Calculated properties

Compound; System; Functional; Remark; Result
N on O's site with added F near the interface of amorphous SiO2 on amorphous InGaZnO4 (model 2); 1.5 Å into the amorphous InGaZnO4 from interface 1; HISS; "one site in one model; a metastable level in HSE06; includes a wider rearrangement of the stack; the same calculation in HSE06 missed its lab check"; "transition level above valence band of amorphous InGaZnO4 (+2/+1) 2.01 eV; transition level above valence band of amorphous InGaZnO4 (+1/0) 1.67 eV"
V_O–N complex near the a-Al2O3/a-InGaZnO4 interface; at a depth of 5.1 Å in amorphous Al2O3 from interface 2; TASK; "one site in one model; the same calculation in HSE06 missed its lab check"; transition level above valence band of amorphous InGaZnO4 (0/-1) 1.71 eV